| compound | system | method | remark | energy relative to the polar phase [meV per 5-atom cell] |
|---|---|---|---|---|
| an α-In2Se3-type monolayer of Ga2Se3 | in a form with both metals fourfold, on its own relaxed lattice | r²SCAN | not checked against measurements | 4.65 |
| single-layer Al2O3 with an α-In2Se3-type structure | in a form that is polar, but stacked as AbBaC, on its own relaxed lattice | r²SCAN | not checked against measurements | 6.64 |
| monolayer α-In2Se3-type In2S2Se whose planes run S, In, Se, In, S from the bottom | in a form that is polar, but stacked as AbBaC, on the polar form's lattice | LDA | not checked against measurements | 5.97 |